Calculated properties

## W₆RuC₇ [P-6m2], face: (0 0 1)
r2SCAN results
area fraction of {001} facets in the Wulff shape: 17 %